First-principles data

r2SCAN ΔSCF on r2SCAN+rVV10 geometries gives a surface Ge atom (bonded to 3 Ge, and to O of the adsorbate; 0.5 Å below the adsorbate-free surface's top heavy atom) beside the adsorbed product of the step MoO2Cl* → MoO2* + Cl* (earlier: MoO2Cl2 dissociates at its bond to Cl) on bare Ge(100), with buckled dimers (p(2×2)) (coverage 0.78 per nm²) (remark: its lab check passed, but had no case like this; a 3p hole stands in for the 3d one; the product may have lower forms) a Ge 3d5/2 core-level binding energy (CLBE, from the surface's pre-adsorption vacuum level, aligned to one measured peak) of 34.19 eV, a XPS chemical shift of Ge 3d5/2 from the substrate component of 0.39 eV, a ΔBE_initial(Ge 3d5/2) vs. substrate peak of 0.21 eV and a final-state contribution to the Ge 3d5/2 core-level shift relative to the substrate peak of 0.18 eV.